Simulation summary

Q: What does DFT-r2SCAN give for Cd2B2O5 (space group P-1)?
A: The r²SCAN bandgap excluding SOC is 3.17 eV.

Q: What does DFT-r2SCAN give for PbRbCsF6 (space group P312, no. 149)?
A: The 6p-projected electron count per Pb site in the occupied bands is 0.7, the occupied Pb 6p band center relative to the valence band maximum is -2.06 eV, the 2p-projected electron count per F site in the occupied bands is 5.6 and the occupied F 2p band center relative to the valence band maximum is -0.66 eV.

Q: What does DFT-r2SCAN give for CoMgSi3 (space group Cmmm, no. 65)?
A: The λ_dip (reflectance) is 480 nm and the reflectivity at the dip is 42 %.

Q: What does r2SCAN+rVV10 give for CuC4N10H10Cl2 (space group P-1, no. 2)?
A: The depth of the opposite-spin VBM below the overall VBM is 0.06 eV and the opposite-spin conduction band edge above the CBM is 1.98 eV.

Task: estimate the DFT-r2SCAN result for MnCu2Rb2S4 (space group P42/mcm, no. 132).
Answer: magnetisation μ0M 0.17 T and spin polarization of the density of states at the Fermi level 100 %

Q: What does DFT-r2SCAN give for Pt5Ni7 (space group C2/m, no. 12)?
A: The V/N is 12.8 Å³ per atom.

Task: estimate the DFT-r2SCAN result for Pd2Mn (space group Pnma, no. 62).
Answer: avg. Bader charge (Mn) 0.91 e and avg. Bader charge (Pd) -0.46 e

Q: What does DFT-r2SCAN give for HfY3P4 (space group Cmmm, no. 65)?
A: The elastic stiffness C44 is 57.7 GPa, the elastic stiffness C55 is 106 GPa and the elastic stiffness C66 is 58.5 GPa.